Computed values

Task: estimate the HSE result for Tl5YS4 (P2/m).
Answer: theoretical direct gap Eg^dir 1.65 eV